{"compound": "LaFe", "space_group": "R-3m", "method": "r2SCAN + SOC", "magnetocrystalline anisotropy energy per unit volume [MJ/m³]": -0.76, "magnetocrystalline anisotropy (MCA) [meV per magnetic atom]": -0.23}
{"compound": "Hg3PF6", "space_group": "P-31m", "method": "r²SCAN", "light transmittance τ_v of a 10 nm layer [%]": 76}
{"compound": "orthorhombic Sb2Se3(101)/tetragonal PbClF(001)", "method": "r2SCAN+rVV10 with HSE06 band edges", "remark": "this method missed its lab check", "E_c(film) - E_c(substrate) [eV]": -0.88}
{"compound": "Hf2TiS6", "space_group": "C2/m", "method": "r2SCAN + SOC", "remark": "The undoped crystal's own electrons and holes change the coefficient by 10 μV/K or more up to 10¹⁸ per cm³ at 600 K and up to 10¹⁹ at 900 K, and the second set's often at heavier doping and lower temperature too. Those values hang on the gap, and on giving electrons and holes the same relaxation time. r2SCAN usually makes a gap too narrow. HSE06 gives these bands a gap of 1.28 eV", "intrinsic carrier concentration n_i at T = 300 K [cm⁻³]": 1.2e+14}
{"compound": "PtMgRa2O6", "space_group": "#225", "method": "HSE06", "maximum absolute local magnetic moment on Pt (atomic-sphere integration) [Bohr magnetons]": 0.68, "maximum absolute local magnetic moment on O (atomic-sphere integration) [Bohr magnetons]": 0.19}
{"compound": "MgGa2O4", "space_group": "P4122", "system": "Mg on Ga's site, site 4b at 0.5 0.24 0, in the growth that favours it most", "method": "r2SCAN with HSE06 band edges", "formation energy (E_F = E_g/2) [eV]": 0.57}
{"compound": "HgCu2SiTe3S", "space_group": "#8", "method": "r2SCAN+rVV10", "one-dimensional r.m.s. amplitude of vibration of copper atoms at 0 K [angstrom]": 0.053, "one-dimensional r.m.s. amplitude of vibration of mercury atoms at 0 K [angstrom]": 0.045, "one-dimensional r.m.s. amplitude of vibration of silicon atoms at 0 K [angstrom]": 0.050, "one-dimensional r.m.s. amplitude of vibration of tellurium atoms at 0 K [angstrom]": 0.039, "one-dimensional r.m.s. amplitude of vibration of sulfur atoms at 0 K [angstrom]": 0.052}
{"compound": "Ir2MgLa2", "space_group": "#127", "method": "r²SCAN", "main component V_zz of the EFG tensor at Ir [×10²¹ V/m²]": 15.4, "η_Q(Ir)": 0.64, "magnitude of the Ir quadrupole coupling constant [MHz]": 304, "frequency of the uppermost Ir NQR line [MHz]": 162}
{"compound": "La5Mg2Ru3", "space_group": "I213", "method": "r²SCAN", "shear modulus G [GPa]": 10.9, "modulus of elasticity in tension [GPa]": 30.8, "universal elastic anisotropy index": 2.8}
{"compound": "Mg2SiO4 (dimagnesium silicate)", "space_group": "#164", "system": "substitutional samarium impurity at the magnesium site, site 1a at 0 0 0", "method": "r2SCAN with HSE06 band edges", "remark": "further charges may be stable; 4f levels left out", "charge-state transition level (+1/0) referenced to the VBM [eV]": 5.75, "charge-state transition level (+1/0) under the CBM [eV]": 0.92}
{"compound": "PdIrCaGe2", "space_group": "#119", "method": "r²SCAN", "magnitude of the Ir quadrupole coupling constant [MHz]": 187, "frequency of the uppermost Ir NQR line [MHz]": 93.4}
{"compound": "Co2ZrMg", "space_group": "#123", "method": "r2SCAN + SOC", "magnetocrystalline anisotropy energy per unit volume [MJ/m³]": -0.035, "magnetocrystalline anisotropy (MCA) [meV per magnetic atom]": -0.0068}